Computed values

| Compound | Symmetry | System | Functional | Remark | Result |
|---|---|---|---|---|---|
| aq. reaction producing CH3COOH + SiHF2(OH) from CH3C(O)OOH + SiH2F2 | - | undissociated solutes at 1 mol L⁻¹ in pure water, no explicit solvent molecules | DLPNO-CCSD(T)/CBS//B3LYP-D4 plus ωB97M-V/SMD solvation | checked against only a few measurements | Gibbs energy of reaction at 25 °C -466.4 kJ/mol |
| TlCu2Te2 | I4/mmm | r2SCAN structure | r2SCAN + Boltzmann transport with a constant mean free path | this method missed its lab check; the mean Hall coefficient's sign depends on the scattering that is assumed; the bands' parts of the mean Hall coefficient nearly cancel, so unequal scattering could change even its sign; so anisotropic that a polycrystal's value can lie far from the mean | ordinary weak-field Hall coefficient at 295 K (negative if electron-like) (field along a) -0.833 ×10⁻¹⁰ m³/C; ordinary weak-field Hall coefficient at 295 K (negative if electron-like) (field along c) 5.31 ×10⁻¹⁰ m³/C; ordinary weak-field Hall coefficient at 295 K (negative if electron-like) (averaged over directions) 1.22 ×10⁻¹⁰ m³/C |
| free-standing brookite TiO2 nanosheet with (100) faces and 6 cation layers | - | indices based on a 9.2 × 5.4 × 5.1 Å unit cell, +2% in-plane biaxial strain, no adsorbates | r2SCAN+rVV10 | the same calculation in HSE06 missed its lab check; the k-mesh can miss a band edge | ionisation energy (from the bulk band edge, mean of both faces) 8.04 eV |
| clean Ru(0001) | - | reaction HfCp(NMe2)3 → C11H22HfN3* + H* (by C-H scission; HfCp(NMe2)3 = (cyclopentadienyl)tris(dimethylamido)hafnium) at a full inhibitor layer of hexafluoroacetylacetone (enol) (bound by Hhfac → C5HO2F6* + ½ H2; 2.5 per nm²), supercell area 1.57 nm², p_gas = 10 Pa | transition-state theory on rev-vdW-DF2//r2SCAN+rVV10 | not checked against measurements; an unconfirmed saddle; the inhibitors move aside, over an unknown barrier; with estimated vibrations | Arrhenius activation energy of the reaction from the adsorbed state (250 °C) 0.57 eV; log10 of the rate constant of the reaction from the adsorbed state in s⁻¹ (250 °C) 2.9; log10 of the reaction probability per collision (250 °C) -10.6 |